Crystal & Case & Theory & Result \\
\hline
gas-phase formation of SiH$_{3}$SiBr$_{3}$ and SiH$_{3}$Br from SiBr$_{4}$ and Si$_{2}$H$_{6}$ by silylation & - & ωB97X-D3(BJ) & activation entropy at 298 K and 1 bar (from separated reactants, singlet path) -158.9 J/(mol K); zero-point contribution to the activation enthalpy (from separated reactants, singlet path) 6.4 kJ/mol \\
the gas-phase ligand exchange RuF5 + Si2H6 → RuHF4 + SiH3SiH2F & - & ωB97X-D3(BJ) & activation entropy at 298 K and 1 bar (from separated reactants, quartet path) -161.4 J/(mol K); zero-point contribution to the activation enthalpy (from separated reactants, quartet path) 6.7 kJ/mol \\
the gas-phase abstraction SiHCl3 + H → SiHCl2 + HCl & - & ωB97X-D3(BJ) & activation entropy at 298 K and 1 bar (from separated reactants, doublet path) -87.6 J/(mol K); zero-point contribution to the activation enthalpy (from separated reactants, doublet path) 13.4 kJ/mol \\
gas-phase reaction NH3 + Si(OCH3)(OSiH3)3 → Si(OH)(OSiH3)3 + CH3NH2 & second reactant: a molecular model of a methoxy group; surface modeled: silica & ωB97X-D3(BJ) & activation entropy at 298 K and 1 bar (from separated reactants, singlet path) -163.9 J/(mol K); zero-point contribution to the activation enthalpy (from separated reactants, singlet path) 6.0 kJ/mol \\
reaction of SiF$_{4}$ with HCl to form SiClF$_{3}$ and HF in the gas phase & - & ωB97X-D3(BJ) & activation entropy at 298 K and 1 bar (from separated reactants, singlet path) -126.8 J/(mol K); zero-point contribution to the activation enthalpy (from separated reactants, singlet path) 0.0 kJ/mol \\
the gas-phase oxidative addition IrCl(CO)3 + HCl → IrHCl2(CO)3 & - & ωB97X-D3(BJ) & activation entropy at 298 K and 1 bar (from separated reactants, singlet path) -144.0 J/(mol K); zero-point contribution to the activation enthalpy (from separated reactants, singlet path) 1.3 kJ/mol \\
gas-phase protolytic ligand exchange between MoF$_{6}$ and CH$_{3}$CH(CH$_{3}$)OH forming Mo(CH$_{3}$CH(CH$_{3}$)O)F$_{5}$ and HF & - & ωB97X-D3(BJ) & activation entropy at 298 K and 1 bar (from separated reactants, singlet path) -181.5 J/(mol K); zero-point contribution to the activation enthalpy (from separated reactants, singlet path) -1.0 kJ/mol \\
the gas-phase reaction Si(CH3)3(N(CH3)2) + Si(NH2)(OSiH3)3 → Si(CH3)3(NHSi(OSiH3)3) + HN(CH3)2 & second reactant: a molecular model of an amino group on oxide; surface modeled: silicon oxynitride & ωB97X-D3(BJ) & activation entropy at 298 K and 1 bar (from separated reactants, singlet path) -229.7 J/(mol K); zero-point contribution to the activation enthalpy (from separated reactants, singlet path) 10.3 kJ/mol \\
gas-phase reaction MoOF4 + SiH(OSiH3)3 → Mo(Si(OSiH3)3)(OH)F4 & second reactant: a molecular model of a hydride; surface modeled: silica & ωB97X-D3(BJ) & activation entropy at 298 K and 1 bar (from separated reactants, singlet path) -176.8 J/(mol K); zero-point contribution to the activation enthalpy (from separated reactants, singlet path) -3.7 kJ/mol \\
the gas-phase insertion RhCl(PF3)2 + SiH2 → Rh(SiH2Cl)(PF3)2 & - & ωB97X-D3(BJ) & activation entropy at 298 K and 1 bar (from separated reactants, singlet path) -173.7 J/(mol K); zero-point contribution to the activation enthalpy (from separated reactants, singlet path) 12.3 kJ/mol \\
gas-phase abstraction Ir(EtCp)(cod) + OH → Ir(cyclo[C(CH2CH2)CHCHCHCH])(cod) + H2O & cod: 1,5-cyclooctadiene & ωB97X-D3(BJ) & activation entropy at 298 K and 1 bar (from separated reactants, doublet path) -152.3 J/(mol K); zero-point contribution to the activation enthalpy (from separated reactants, doublet path) -5.1 kJ/mol \\
the gas-phase reaction Si(CH3)3(N(CH3)2) + Si(NH2)(OSiH3)3 → Si(CH3)3(NH2) + Si(OSiH3)3(N(CH3)2) & second reactant: a molecular model of an amino group on oxide; surface modeled: silicon oxynitride & ωB97X-D3(BJ) & activation entropy at 298 K and 1 bar (from separated reactants, singlet path) -279.4 J/(mol K); zero-point contribution to the activation enthalpy (from separated reactants, singlet path) 19.1 kJ/mol \\
the gas-phase silylation GeH4 + SiH4 → GeH3SiH3 + H2 & - & ωB97X-D3(BJ) & activation entropy at 298 K and 1 bar (from separated reactants, singlet path) -101.1 J/(mol K); zero-point contribution to the activation enthalpy (from separated reactants, singlet path) 0.2 kJ/mol \\
vapor-phase ligand metathesis of GeCl$_{4}$ with AlI$_{3}$ giving GeCl$_{3}$I and AlClI$_{2}$ & - & ωB97X-D3(BJ) & activation entropy at 298 K and 1 bar (from separated reactants, singlet path) -171.7 J/(mol K); zero-point contribution to the activation enthalpy (from separated reactants, singlet path) 1.7 kJ/mol \\
reaction of AlH(CH$_{3}$)$_{2}$ with HCOOH to form Al(HCOO)(CH$_{3}$)$_{2}$ and H$_{2}$ in the gas phase & - & ωB97X-D3(BJ) & activation entropy at 298 K and 1 bar (from separated reactants, singlet path) -180.9 J/(mol K); zero-point contribution to the activation enthalpy (from separated reactants, singlet path) -0.5 kJ/mol \\
gas-phase protolysis NiCp2 + N2H4 → Ni(NH2NH)Cp + CpH & - & ωB97X-D3(BJ) & activation entropy at 298 K and 1 bar (from separated reactants, singlet path) -165.7 J/(mol K); zero-point contribution to the activation enthalpy (from separated reactants, singlet path) -5.7 kJ/mol \\